We ran rev-vdW-DF2 on the reaction MoH2Cp2* → MoHCp2* + H* on Si-terminated tetragonal MoSi2(112) and found that its breaking Mo-H bond distance at the TS is 2.12 Å, its absolute value of the transition-state imaginary frequency, frozen slab is 823 1/cm, its q_ads(TS), net Bader charge is 0.08 e and its zero-point energy correction to the forward activation energy is -0.08 eV.
We ran r2SCAN molecular dynamics on a primary knock-on oxygen atom in MgO in Fm-3m (bonded to 6 Mg, 184-atom cell at 0 K, kicked along [0.59 -0.85 -1], 46° from pointing at a bonded neighbour, on a line that passes 0.8 Å from the Mg atom 3.5 Å ahead, one trajectory after a recoil of 35.7 eV) and found that its PKA displacement at t = 2.71 fs is 0.56 Å, its PKA displacement at t = 3.8 fs is 0.77 Å, its PKA displacement at t = 5.48 fs is 1.09 Å, its PKA displacement at t = 8.47 fs is 1.61 Å, its PKA displacement at t = 12.52 fs is 2.24 Å and its PKA displacement at t = 18.33 fs is 2.75 Å.